DFT results

1. Cu3SbS4 [Pmn21], interstitial S, in the growth that favours it most: r²SCAN with HSE06 band edges (remark: further charges may be stable) defect formation energy at mid-gap 1.48 eV
2. chalcopyrite BeSiAs2, Be on the Si site (BeSi), under the most favorable growth conditions for the defect: r²SCAN with HSE06 band edges (remark: further charges may be stable) defect formation energy at mid-gap 0.28 eV
3. 4H-SiC [P63mc], B on Si's site next to Sc on Si's site: HSE trap level Et − Ev (0/-1) 0.82 eV, trap depth Ec − Et (0/-1) 2.32 eV, trap level Et − Ev (-1/-2) 1.46 eV, trap depth Ec − Et (-1/-2) 1.68 eV
4. MoPt2 [Immm], neutral Pt vacancy, Pt-rich: r²SCAN E_form 2.25 eV
5. FeSbO4 [Cmmm], (111) surface, terminated by 2 O, with FeSb beneath, from the bulk band edges: HSE ionization potential 8.34 eV
6. YMg2Ni9 [R-3m], neutral vacant Ni site (VNi), 6c site (0, 0, 0.33), under Ni-rich conditions: r²SCAN E_f (unrelaxed) 1.11 eV, net moment change -0.4 μ_B
7. CdxSn1−xSe (x = 0.625) [P6_3mc], configurationally random alloy: r²SCAN+rVV10 (remark: The cell didn't keep the structure that is given, since its atoms moved up to 2.0 Å from their sites and it was strained by 6%, so its values are those of a distorted form) E_mix 20.0 meV/atom, regular solution parameter Ω 0.171 eV per shared site, density ρ 5.56 g cm⁻³, relative volume of mixing ΔV_mix/V_Vegard -4.4 %
8. Ba3FeO5 [Pnma]: r²SCAN theoretical Eg (direct) 0.69 eV
9. Sc4SeS5 [C2/m], substitutional Mg on the Sc site (MgSc), Wyckoff 4i, at 0.49 0 0.73 in direct coordinates: r²SCAN with HSE06 band edges (remark: further charges may be stable) ZPL (e⁻ capture at q = 0) 0.69 eV, lattice relaxation energy for electron capture by the 0 charge state 0.53 eV, average phonon energy for electron capture in charge state 0 30 meV, lower bound on the HR factor for electron capture at charge 0 17.5, classical electron capture barrier for charge state 0 0.01 eV
10. BaAl4O7 [Pmn21], interstitial O: r²SCAN with HSE06 band edges (remark: further charges may be stable) number of singly occupied orbitals in the +1 charge state 1, number of singly occupied orbitals in the 0 charge state 0.00, number of singly occupied orbitals in the -1 charge state 1, number of singly occupied orbitals in the -2 charge state 0.00
11. D011 NiAl3, (110) surface, NiAl-terminated, with 2 Al beneath: r²SCAN surface relaxation Δz of the outer Ni atoms (relative to the slab center, outward positive) -0.14 Å, surface relaxation Δz of the outer Al atoms (relative to the slab center, outward positive) -0.16 Å
12. SrPt2Ge2 [P4/nmm], (101) surface, terminated by a half-occupied layer of Sr, with PtGe beneath: r²SCAN surface energy per unit area 1.01 J/m^2
13. Cu2In2Te3S [C2], (20-1) surface, Te-terminated, with In, Te and In beneath, from the bulk band edges: r²SCAN+rVV10 ionization potential 4.82 eV
14. MgZn2Se3 [Cc], interstitial Se (Se_i): HSE trap level Et − Ev (+1/0) 0.28 eV, trap depth Ec − Et (+1/0) 2.50 eV
15. Nb2.25Ta0.75B4 [Immm], configurationally random alloy: r²SCAN E_mix -1.7 meV/atom, regular solution parameter Ω -0.021 eV per shared site, density ρ 8.84 g cm⁻³, relative volume of mixing ΔV_mix/V_Vegard 0.0 %
16. Ca3BN3 [P4/mmm], substitutional Si on the B site (SiB): r²SCAN with HSE06 band edges number of singly occupied orbitals in the -1 charge state 0.00, number of singly occupied orbitals in the -2 charge state 1
17. MgNiO2 [P4/mmm], (210) surface, MgO-terminated, with NiO beneath, from the bulk band edges: HSE CBM depth below vacuum 0.87 eV
18. LaB2C2 [P4/mbm], isolated Ag solute atom: r²SCAN (remark: it replaces La; with a chemical potential of -1.74 eV for the replaced atom) enthalpy of dissolution of the solute from its elemental form 2.74 eV
19. tetragonal Cu2S, substitutional Br on the S site (BrS): r²SCAN with HSE06 band edges number of singly occupied orbitals in the +1 charge state 0.00, number of singly occupied orbitals in the 0 charge state 1
20. ErCoC2 [Amm2], (111) surface, ending in Co over Er: r²SCAN work function Φ 3.33 eV
21. 6H-BaTiO3, (10-12) surface, terminated by 2 O, with BaO (out of Ba4O4), Ti and O beneath, from the bulk band edges: r²SCAN ionization potential 5.91 eV
22. Y6W0.5Te0.5O12 [R-3], configurationally random alloy: HSE theoretical energy gap including spin-orbit interaction 4.51 eV
23. Ba2TeSe2 [I4/mmm], vacant Se site (VSe): r²SCAN+rVV10 with HSE06 band edges (remark: further charges may be stable) emission linewidth at 300 K for electron capture by the +2 charge state 0.54 eV
24. ZrMo2O8 [C2/m], Cl on O's site, site 4i at 0.39 0 0.63, in the growth that favours it most: r²SCAN+rVV10 with HSE06 band edges defect formation energy at mid-gap 0.30 eV
25. CaAl2Si2-type BaCd2As2 [P-3m1], Li on Cd's site: r²SCAN+rVV10 with HSE06 band edges trap level Et − Ev (0/-1) 0.01 eV, trap depth Ec − Et (0/-1) 0.97 eV
26. Rb2NaAl6F21 [C2], interstitial F (F_i): r²SCAN with HSE06 band edges (remark: By its imaginary polar vibration the perfect crystal would distort at 0 K, and these numbers are for the undistorted form) number of singly occupied orbitals in the +1 charge state 0.00, number of singly occupied orbitals in the 0 charge state 1, number of singly occupied orbitals in the -1 charge state 0.00
27. zinc-blende GaAs, substitutional Sn on the Ga site (SnGa): HSE (remark: further charges may be stable) trap depth Ec − Et (+1/0) 0.00 eV; vs expt.: GaAs (zincblende, F-43m): defect level below the conduction band 0.006 eV (for Sn, donor)
28. InGaZnO4 [P2/m], substitutional Li on the Zn site paired with a vacant In site (LiZn–VIn), chemically ordered alloy: HSE (remark: Li_Zn–v_In(+1) can rearrange into a lower defect; the host may rearrange around Li_Zn–v_In(+1); a lower state of Li_Zn–v_In(+1) may be missing; Li_Zn–v_In can rearrange into a lower defect) spin magnetic moment in the +1 charge state 3 μ_B
29. Sr6SeS5 [C2/m], vacant S site (VS), Wyckoff position 4g (0, 0.33, 0): HSE (remark: further charges may be stable) trap level Et − Ev (+2/+1) 1.70 eV, trap depth Ec − Et (+2/+1) 1.66 eV, trap level Et − Ev (+1/0) 2.84 eV, trap depth Ec − Et (+1/0) 0.51 eV
30. Mg2Si2As3P [C2], Nb on Si's site: r²SCAN with HSE06 band edges ZPL (e⁻ capture at q = +1) 1.06 eV, lattice relaxation energy for electron capture by the +1 charge state 0.13 eV, average phonon energy for electron capture in charge state +1 33 meV, lower bound on the HR factor for electron capture at charge +1 4.0, classical electron capture barrier for charge state +1 1.61 eV, luminescence band maximum for radiative capture of an electron by the defect with charge +1 0.92 eV
31. SbPS4 [P-1], substitutional Cl on the S site (ClS), Wyckoff 2i, at 0.24 0.63 0.66 in direct coordinates: HSE trap level Et − Ev (+1/-1) 1.49 eV, trap depth Ec − Et (+1/-1) 1.25 eV
32. BaHgSe2 [Pmc21]: r²SCAN+rVV10 energy above the ground-state hull 0.0 meV/atom, energy of cohesion 3.46 eV atom⁻¹, density ρ 6.64 g cm⁻³, formation enthalpy with spin-orbit coupling -1.370 eV atom⁻¹